HSE06 run on Rh2Sc3 (0001) surface (No. 164), film thickness 16.6 Å (remark: doubtful: it includes the strain energy of another functional's geometry) finished: specific surface energy = 1.0 J m-2
HSE06 run on PdNb (100) surface (No. 12), film thickness 13.6 Å (remark: doubtful: it includes the strain energy of another functional's geometry) finished: specific surface energy = 1.9 J m-2
PBEsol run on Rh6Hf2C (111) surface (No. 225), film thickness 18.3 Å finished: specific surface energy = 2.6 J m-2
PBEsol run on HfZnN2 (11-20) surface (No. 166), film thickness 5.0 Å finished: specific surface energy = 1.6 J m-2
r2SCAN+D3(BJ)-ATM run on Sc2O (I41/amd), (110) surface, 10.8 Å film finished: specific surface energy = 1.9 J m-2
r2SCAN+rVV10 run on Pt2Sc3 (10-10) surface (No. 164), film thickness 15.7 Å (remark: doubtful: it includes the strain energy of another functional's geometry) finished: specific surface energy = 2.0 J m-2
PBEsol run on potassium hexafluorophosphate (11-20) surface (No. 148), film thickness 7.3 Å finished: specific surface energy = 0.1 J m-2
SCAN run on ordered MgS0.5Se0.5 (010) surface (No. 59), film thickness 16.0 Å (remark: doubtful: it includes the strain energy of another functional's geometry) finished: specific surface energy = 0.4 J m-2
HSE06 run on PbO2 (Pnnm), (010) surface, 12.5 Å film (remark: doubtful: it includes the strain energy of another functional's geometry) finished: specific surface energy = 0.8 J m-2
r2SCAN+D3(BJ)+SOC run on Al3B2As5 (100) surface (No. 44), film thickness 7.4 Å (remark: doubtful: it includes the strain energy of another functional's geometry) finished: specific surface energy = 1.0 J m-2
r2SCAN+SOC run on AlZn2La3 (110) surface (No. 123), film thickness 10.4 Å finished: specific surface energy = 0.8 J m-2
r2SCAN run on ZnAg4Pd5 (110) surface (No. 123), film thickness 4.0 Å finished: specific surface energy = 1.4 J m-2
MACE-MPA-0 (machine-learned potential) run on CoCuCsS2 (100) surface (No. 119), film thickness 5.7 Å finished: specific surface energy = 0.3 J m-2
r2SCAN+SOC run on InAuTi4C2 (11-20) surface (No. 187), film thickness 7.7 Å (remark: doubtful: it includes the strain energy of another functional's geometry) finished: specific surface energy = 2.2 J m-2
SOGGA run on NpAl4 (Imma), (100) surface, 8.8 Å film (remark: not the ground state; doubtful: it includes the strain energy of another functional's geometry) finished: specific surface energy = 1.8 J m-2
r2SCAN run on SnAg2SSe2 (010) surface (No. 36), film thickness 10.9 Å finished: specific surface energy = 0.3 J m-2